Simulation summary

Q: What does revTPSS give for IrO2 (Pa-3)?
A: The density of states within about 0.4 eV of the Fermi energy is 0.622 states/eV per atom.

Q: What does HSE06 give for tetragonal La4MgAgPb2 (P4/nmm, no. 129) ((2+2) SL)?
A: The density of states within about 0.4 eV of the Fermi energy is 0.647 states/eV per atom.

Task: estimate the PBEsol result for monoclinic Hf4V (C2/m, no. 12).
Answer: density of states within about 0.4 eV of the Fermi energy 1.161 states/eV per atom, spin polarization ratio near the Fermi energy -11.69 % and largest single-site spin moment (m_max) 1.164 μB

Task: estimate the SCAN+rVV10 result for hexagonal TiCu2 (P6/mmm, no. 191) (remark: doubtful: the cell isn't fully relaxed).
Answer: density of states within about 0.4 eV of the Fermi energy 0.646 states/eV per atom

Task: estimate the vdW-DF3-opt1 result for tetragonal Pd2Al (I4/mcm, no. 140).
Answer: density of states within about 0.4 eV of the Fermi energy 0.368 states/eV per atom

Task: estimate the r2SCAN result for tetragonal Ta4VWMn2 (P4/mmm, no. 123) ((1+1) SL).
Answer: density of states within about 0.4 eV of the Fermi energy 0.680 states/eV per atom

Task: estimate the vdW-DF2 result for Ca2Al2Ga2SnGe (Cmm2) (2 + 2 superlattice).
Answer: density of states within about 0.4 eV of the Fermi energy 0.481 states/eV per atom

Task: estimate the PBEsol result for orthorhombic TiVB2 (Pmc21, no. 26) ((1+1) SL).
Answer: density of states within about 0.4 eV of the Fermi energy 0.425 states/eV per atom

Task: estimate the PBEsol result for monoclinic Hf3Zr3Pt4Ni2 (Pm, no. 6) ((1+1) SL).
Answer: density of states within about 0.4 eV of the Fermi energy 0.723 states/eV per atom

Task: estimate the MVS result for monoclinic Hf2CuPd (P21/m, no. 11) ((4+4) SL).
Answer: density of states within about 0.4 eV of the Fermi energy 0.528 states/eV per atom

Q: What does PBEsol give for trigonal BaCaHg2Ge2 (P-3m1, no. 164) ((1+1) SL)?
A: The density of states within about 0.4 eV of the Fermi energy is 0.241 states/eV per atom.

Q: What does PBEsol give for hexagonal MgPtGa (P63/mmc, no. 194)?
A: The density of states within about 0.4 eV of the Fermi energy is 0.305 states/eV per atom.